a-InGaZnO4 model prepared by cooling at 270 K/ps, O atom (of a hydroxyl; neighbours Zn at 1.97 Å (which has 5 O), In at 2.13 Å (6 O); H at 0.984 Å; 0.98 Å from the defect) at interstitial H (charge +1; as a hydroxyl; nearest metals Zn at 2.3 Å, In at 2.6 Å, Ga at 2.6 Å, Zn at 2.7 Å and In at 3.0 Å), spectral broadening 1 eV, measured ZnO peak used as the energy calibration standard by r²SCAN with a full core hole (remark: such values missed their lab check; a learned potential made the glass) -> leading-edge position of the O K-edge XAS at σ_abs = 0.25 Mb 532.70 eV, centre of gravity of the oxygen K-edge X-ray absorption spectrum over 528–548 eV 539.48 eV, X-ray absorption peak energy Ep (O K edge, 1st of 4 peaks) 535.0 eV, hν at the 2nd of 4 O K-edge absorption maxima 537.2 eV, energy of the 3rd of 4 peaks in the O K-edge XAS spectrum 539.0 eV, 4th peak energy in O K-XANES (of 4 peaks) 545.6 eV